Simulation summary

| Compound | Space group | Case | Theory | Remark | Smallest-magnitude principal value of the ⁶⁹Ga hyperfine tensor [MHz] | Intermediate-magnitude principal value of the ⁶⁹Ga hyperfine tensor [MHz] | ⁶⁹Ga A-tensor eigenvalue of largest magnitude [MHz] |
|---|---|---|---|---|---|---|---|
| wurtzite gallium nitride | P6₃mc | Ca on the Ga site adjacent to Sn on the Ga site, charge +1, spin 1/2, about C1 symmetry, nucleus: Ga with 4 N at 1.93 to 1.95 Å, 4.65 Å from the atom with the most spin | HSE06 | the isotropic part lacks core polarization | -2.38 | -11.8 | -12.1 |